First-principles data

| crystal | space group | case | method | remark | result |
|---|---|---|---|---|---|
| OH-terminated α-cristobalite SiO2(101) bearing 4.9 single Si–OH groups per square nanometer | - | Ru atom (in a molecule with no bond to the surface; bonded to 10 C) of intact adsorbed (2,4-dimethylpentadienyl)(ethylcyclopentadienyl)ruthenium, surface coverage 0.61 nm⁻² | r2SCAN ΔSCF on r2SCAN+rVV10 geometries | not checked against measurements; less sure for a transition metal in a compound | core-level Ru 3d5/2 binding-energy shift (relative to Ru bonded to 10 C in gaseous Ru(EtCp)(dmpd)) 0.38 eV; initial-state part of the Ru 3d5/2 shift (relative to Ru bonded to 10 C in gaseous Ru(EtCp)(dmpd)) 0.92 eV; final-state (screening) part of the Ru 3d5/2 shift (relative to Ru bonded to 10 C in gaseous Ru(EtCp)(dmpd)) -0.54 eV |
| bare (110) face of molybdenum | - | H2 adsorbed, surface cell area 1.12 nm², p = 10 Pa | transition-state theory on optB88-vdW//r2SCAN+rVV10 | not checked against measurements | lg θeq for molecular adsorption at 250 °C, with no reactions considered -6.4 |
| amorphous InGaZnO4 (cooled at 270 K/ps) | - | O atom (bonded to 1 In, 1 Ga and 1 Zn at 1.92 to 2.08 Å), defect-free, quenched sample 8 | LAK on r2SCAN geometries | such values missed their lab check; a learned potential made the glass | ¹⁷O QCC (C_Q) 3.74 MHz |
| the gas-phase ion-pair formation e⁻ + SiH3(OiPr) → SiH3⁻ + OiPr⁺ (rearranged) + e⁻ | - | - | ωB97M-V//ωB97X-D3(BJ) | not checked against measurements | 0 K thermochemical threshold energy 8.87 eV |
| Al7GaN8 | Cm | Ru interstitial, ordered phase of the alloy | r2SCAN meta-GGA | - | dNN(Ru–N) at q = +3 2.03 angstrom; dNN(Ru–N) at q = +2 2.16 angstrom; dNN(Ru–N) at q = +1 2.16 angstrom; dNN(Ru–N) at q = -1 2.01 angstrom; dNN(Ru–N) at q = -2 2.09 angstrom |
| bare NiSi(010), in the setting Pnma, whose b is the shortest axis | - | O atom (bonded to H and C, and to Ni of the surface) of intact adsorbed CF3COOH, coverage 0.89 per nm² | r2SCAN ΔSCF on r2SCAN+rVV10 geometries | not checked against measurements; the thin slab distorts; the surface is metastable, as it has a lower form; at best metastable, as a reacted form is lower | oxygen 1s binding energy plus the work function of the adsorbate-free surface, relative to the 1s binding energy of oxygen bonded to hydrogen and carbon in CF3COOH vapor -3.47 eV; initial-state part of the O 1s shift (relative to O bonded to H and C in gaseous CF3COOH, after adding the adsorbate-free surface's work function) -0.44 eV; final-state (screening) part of the O 1s shift (relative to O bonded to H and C in gaseous CF3COOH, after adding the adsorbate-free surface's work function) -3.03 eV |
| amorphous indium gallium oxide with an atomic In:Ga ratio of 2:1 | - | Ga atom (bonded to 4 O; 3.25 Å from the defect) at interstitial H (charge -1; as a hydroxyl; nearest metals Ga at 2.4 Å, In at 2.7 Å, In at 2.8 Å, In at 2.8 Å and In at 3.2 Å) | LAK on r2SCAN geometries | such values missed their lab check; a learned potential made the glass; it may ionize in a larger cell; metals trap two of the electrons, and in HSE06 such forms are almost never as stable as charge +1 | ⁷¹Ga quadrupolar coupling constant C_Q 18.8 MHz |
| free-standing (110) slab of nonpolar orthorhombic (Pbcn) HfO2 with 4 cation layers | - | bare slab, Miller indices for a 4.9 × 5.7 × 5.2 Å cell | r2SCAN+rVV10 | not checked against measurements | cation layer 1–2 spacing (surface layer = 1, avg. of both sides) 3.697 angstrom; cation layer 2–3 spacing (surface layer = 1, avg. of both sides) 3.695 angstrom |